Calculated properties

one-shot HSE06 on r2SCAN+rVV10 orbitals and geometries predicts that a free-standing (100) film of 6 cation layers cut from polar orthorhombic (Pca21) ZrO2 (polar axis c, 1×2 cell, bare, doped with 2 Ga for Zr and 1 O vacancy per 51 Å² cell, dopants in the outermost cation layer) (remark: not checked against measurements; the doped film is only metastable; the k-mesh can miss a band edge) has an IE (dopant-side face) of 8.74 eV, an IP (far surface) of 8.35 eV, an EEA at the dopant-side face of 3.51 eV, an electron affinity of the far surface of 3.12 eV and a computed electronic band gap (counting any surface states) of 5.23 eV.
PBE0-D3(BJ)//ωB97X-D3(BJ) gives the gas-phase dissociative ionization e⁻ + SeMe(NEt2) → SeMe + NEt2⁺ (rearranged) + 2 e⁻ (remark: not checked against measurements) a thermodynamic threshold (T = 0 K) of 7.08 eV.
DFT (LDA) gives zinc blende ZnS with Mg on 41.7% of the cation sites (stress-free, one quasi-random Zn28Mg20S48 cell) (remark: not checked against measurements) a total energy relative to the wurtzite structure of 0.8 meV per formula unit.
r2SCAN+rVV10 predicts that hydroxylated β-Ga2O3(010) (5.8 terminal + 5.8 bridging OH per nm²) with adsorbed C2H6 (coverage 0.73 × 10¹⁴ cm⁻², molecular state) has a surface deformation energy of 0.00 eV, a deformation energy of the adsorbate of 0.00 eV, an E_int between the deformed adsorbate and surface of -0.35 eV and an Ec^nl contribution to E_ads of -0.19 eV.
r2SCAN on r2SCAN+rVV10 geometries predicts that a C atom (bonded to 3 H and N; one of 6 alike) of intact adsorbed HfCp(NMe2)3 on clean InP(110) (θ = 0.68 nm⁻²) has an initial-state Bader charge of C (no core hole) of 0.37 e, a Bader charge on C in the core-hole state, including the charge of the hole of -0.77 e, an adsorbate Bader electron gain in the core-hole state (overstates charge transfer) of 0.13 and a difference between the highest and lowest initial-state C 1s shifts of like atoms of 0.45 eV.
r2SCAN ΔSCF gives a Zr atom (bonded to 5 O at 2.08 to 2.18 Å, 1 F at 2.24 Å and 1 N at 2.73 Å; bonded to the added F; 2.7 Å into the amorphous ZrO2 from the electrode's outer plane) at F on O's site (1.9 Å into the amorphous ZrO2 from the electrode's outer plane) in a stack of TiN(001)–amorphous ZrO2–TiN(001) junction with O added at an areal density of 5.2 nm⁻² (remark: atoms' shifts narrowly missed their lab check; one small model of the interface; a final state screened by an electron from the metal, up to 1 eV under the poorly screened one) a change in the same atom's Zr 3d binding energy on introducing the defect of 0.16 eV.
PBEsol ΔSCF on r2SCAN+rVV10 geometries gives a surface Ni atom (bonded to H and 9 Ni, and to C of the adsorbate; level with the adsorbate-free surface's top heavy atom; one of 2 alike) beside the adsorbed product of the step ZnEt2 → ZnEt* + Et* on bare Ni(111) (coverage 1.20 per nm²) (remark: its lab check passed, but had no case like this; the product may have lower forms; about the mean of a spin-split line) a Ni 2p3/2 binding energy shift relative to the substrate peak of -0.17 eV.
DFT (r2SCAN) predicts that a Ge dangling bond (backed by two Si and one Ge) near the interface of SiO2 on relaxed Si0.5Ge0.5(001) (0.9 Å into the Si0.5Ge0.5 from interface 1, total charge 0, reaction: Ge-H → bare Ge + H in a nearby bond) (remark: one path at one site in one model; the products have a lower arrangement; the same calculation in HSE06 missed its lab check) has a reverse barrier of 0.30 eV and a total-energy change from initial to final state of 1.81 eV.
transition-state theory on PBEsol gives an isolated Rh atom adsorbed at the B-type ledge of Pd(111) (triangular microfacet geometry) (remark: the same calculation in r2SCAN+rVV10 missed its lab check on barriers; the adatom is metastable, as it's lower once it enters or rearranges the surface; the prefactor is assumed, and may be tenfold off; only a scale, as the barrier is under 3 kT) an exchange-mediated step-descent rate per path, 25 °C of 1.1e+11 s⁻¹, an exchange-mediated step-descent rate per path, 100 °C of 2e+11 s⁻¹, an exchange-mediated step-descent rate per path, 250 °C of 3.9e+11 s⁻¹ and an exchange-mediated step-descent rate per path, 400 °C of 5.7e+11 s⁻¹.
r2SCAN+rVV10 gives Ca on In's site in In3AlAs4 in P-43m (an ordered alloy) a Bader charge on Ca for defect charge state q = -1 of 1.42 e.
ωB97M-V//ωB97X-D3(BJ) gives the gas-phase protolysis SiH2I2 + CH3CH(CH3)OH → SiH2IOCH(CH3)2 + HI (remark: this method missed its lab check on activation energies) a 298 K activation enthalpy for the singlet channel measured from the separated-reactant asymptote of 11.0 kJ/mol.
harmonic transition-state theory on RPBE//rev-vdW-DF2 predicts that the reaction Pt(CH3)3(Cp)* → Pt(CH3)3* + (Cp)* on Si-terminated PtSi(011) (axes b < a < c) precovered with 5.7 I per nm² (1.58 nm² cell) (remark: the surface itself rearranges; the layer rearranges into a higher form than its reference, and a lower one may exist; may be too fast, as any rise to the separated fragments isn't counted) has a common logarithm of the reaction probability per surface collision from the gas phase at 300 °C, layer blocking not included of -28.8.
DFT (r2SCAN) gives an O atom (bonded to 4 In at 2.09 to 2.39 Å) (the lower in coupling of 2 such) in amorphous InZnO_x (In/Zn = 5/1) (defect-free quenched configuration #3) (remark: such values missed their lab check; a learned potential made the glass) a ¹⁷O C_Q of -2.12 MHz and a quadrupolar asymmetry parameter ηQ of 0.47.
LAK on r2SCAN geometries gives the P-4m2 phase of InAlP2 with beryllium substituted for 6.25% of its indium atoms (6.8×10²⁰ dopants per cm³) (chemically ordered alloy, periodic neutral impurities, r2SCAN lattice of the undoped host, spin-orbit coupling neglected) (remark: not checked against measurements) a hole Fermi energy Ev − EF of the undoped host at equal hole density in the rigid-band approximation of 0.201 eV and a rigid-band DOS at EF of the host at the same p-type carrier concentration of 7e+21 per eV per cm³.
hybrid DFT (HSE06) predicts that substitutional Ga on the In site neighboring substitutional Mo on the In site in bixbyite indium(III) oxide (charge-state-specific ground-state geometry) (remark: the supercell may bias an open shell's anisotropy; not checked against measurements) has a ΔE^f (q = +1, EF = Ev, hydrostatic, ΔV/V0 = -1.5%) of -198 meV, a ΔE^f (q = +1, EF = Ev, hydrostatic, ΔV/V0 = +1.5%) of 188 meV, an E_f(ε) − E_f(0) for charge state q = +1 with EF at the VBM, biaxial strain ε = -2% in the (001) plane, most favorable orientation of -253 meV, an E_form(ε = -1%) − E_form(ε = 0), uniaxial σ ∥ [110], q = +1, EF = EV, lowest-energy orientation of -56 meV and an E_form(ε = +1%) − E_form(ε = 0), uniaxial σ ∥ [110], q = +1, EF = EV, lowest-energy orientation of 32 meV.
hybrid DFT (HSE06) gives Mg at a substitutional site neighboring the C self-interstitial in cubic diamond (carbon) (spin-1/2 center with charge -1, near-Cs symmetry) a combined contribution of all carbon atoms to the net spin magnetisation of 1.00 electrons and a combined contribution of all magnesium atoms to the net spin magnetisation of 0.00 electrons.